Computed values

CrSb (101̄0) (P6₃/mmc)/BaCu₂Se₂ (100) (Pnma) stack; r2SCAN+rVV10; shortest distance across: 2.56 Å; interface dipole: 0.580 eV
ZnBe₃Te₄ (I4̄2m), partner: Ag(111); r2SCAN+rVV10; work of adhesion to Ag(111) by r2SCAN+rVV10: 0.77 J/m²; wetting ratio with Ag(111) by r2SCAN+rVV10: 0.33
Fm-3m TiN(100) on P-3m1 Ge2As2Te5(0001); r2SCAN+rVV10 (remark: this method failed a lab check: work of separation); work of separation: 0.689 J/m²
monolayer MoSSe (S side down) on As(01-12); r2SCAN+rVV10; unrelaxed work of separation: 0.384 J/m²; spacing: 3.18 Å; work function of the contact: 4.51 eV; change of vacuum level on adding the sheet: -0.531 eV
V₃Si contact on Ga₂AsP (001); DFT (r2SCAN); interface energy: 0.401 J/m²
Nb₂Se (100) (C2/m)/AgSbF₆ (110) (Ia3̄) stack; r2SCAN+rVV10; shortest distance across: 2.05 Å; interface dipole: -2.09 eV
CuSbS₂ (001) (Pnma)/As₂Te₃ (001) (C2/m) stack; r2SCAN+rVV10; work of separation: 0.359 J/m²; shortest distance across: 3.05 Å; interface dipole: -0.104 eV
WS2 on BiClTe; r2SCAN+rVV10 with HSE06 band edges (remark: this method failed a lab check: barrier for holes); hole barrier from the lower sheet into the upper: -0.121 eV